monoclinic P21/c HfO2 co-doped with La (9.38%) and P (9.38%) on the cation sublattice, fully relaxed, single Hf26La3P3O64 SQS
functional: r2SCAN+rVV10
mean Bader charge on La atoms: 2.15 e
mean Bader charge on Hf atoms: 2.72 e
mean Bader charge on P atoms: 3.87 e
mean Bader charge on O atoms: -1.39 e

antipolar Pbca ZrO2 co-doped with 6.25% La and 6.25% Y on the cation sublattice and charge-compensated by 3.12% vacancies on the O sublattice, fully relaxed, single Zr28La2Y2O62 SQS
functional: r2SCAN+rVV10
mean Bader charge on La atoms: 2.15 e
mean Bader charge on Zr atoms: 2.68 e
mean Bader charge on Y atoms: 2.25 e
mean Bader charge on O atoms: -1.35 e

La,Al-codoped m-HfO2 (P21/c), 3.12% La and 3.12% Al per cation site, compensating V_O on 1.56% of O sites, fully relaxed, single Hf30LaAlO63 SQS
functional: r2SCAN+rVV10
mean Bader charge on La atoms: 2.13 e
mean Bader charge on Hf atoms: 2.72 e
mean Bader charge on Al atoms: 2.60 e
mean Bader charge on O atoms: -1.37 e

tetragonal (P42/nmc) ZrO2 with La on 6.25% of the cation sites, Ce on 3.12% of the cation sites and compensating vacancies on 1.56% of the O sites, stress-free, one quasi-random Zr29La2CeO63 cell
functional: r2SCAN+rVV10
mean Bader charge on La atoms: 2.15 e
mean Bader charge on Zr atoms: 2.69 e
mean Bader charge on Ce atoms: 2.42 e
mean Bader charge on O atoms: -1.35 e

ZrO2 in the polar orthorhombic Pca2_1 structure with La replacing 6.25% and Gd replacing 6.25% of the cations, charge-balanced by vacancies on 3.12% of the O sites, fully relaxed, single Zr28La2Gd2O62 SQS
functional: r2SCAN+rVV10
remark: the polar phase is strongly distorted
mean Bader charge on La atoms: 2.15 e
mean Bader charge on Zr atoms: 2.68 e
mean Bader charge on Gd atoms: 2.21 e
mean Bader charge on O atoms: -1.35 e

P42/nmc-phase ZrO2 whose cation sites are 12.5% La and whose anion sites are 6.25% F, fully relaxed, single Zr28La4O60F4 SQS
functional: r2SCAN+rVV10
remark: the tetragonal cell is distorted, and is tetragonal only on average
mean Bader charge on La atoms: 2.16 e
mean Bader charge on Zr atoms: 2.69 e
mean Bader charge on F atoms: -0.81 e
mean Bader charge on O atoms: -1.35 e

monoclinic (P21/c) HfO2 with La on 12.5% of cation sites and F on 6.25% of anion sites, fully relaxed, single Hf28La4O60F4 SQS
functional: r2SCAN+rVV10
mean Bader charge on La atoms: 2.17 e
mean Bader charge on Hf atoms: 2.72 e
mean Bader charge on O atoms: -1.36 e
mean Bader charge on F atoms: -0.81 e

ZrO2 in the polar orthorhombic Pca2_1 structure with La replacing 12.5% and Si replacing 6.25% of the cations, charge-balanced by vacancies on 3.12% of the O sites, fully relaxed, single Zr26La4Si2O62 SQS
functional: r2SCAN+rVV10
remark: the polar phase is strongly distorted
mean Bader charge on La atoms: 2.16 e
mean Bader charge on Zr atoms: 2.68 e
mean Bader charge on Si atoms: 3.29 e
mean Bader charge on O atoms: -1.37 e